Computed values

Formula	System	Functional	Remark	Zn 2p3/2 binding energy shift relative to the substrate peak [eV]
bare amorphous InGaZnO4	surface Zn atom (bonded to 3 O; 1.4 Å below the adsorbate-free surface's top heavy atom) beside reacted H2O (split into OH (on Ga and In) and H (on O)), coverage 0.86 per nm²	HSE06 ΔSCF on r2SCAN+rVV10 geometries	its lab check passed, but had no case like this; one small patch, and a learned potential made the glass; other products may be lower	1.07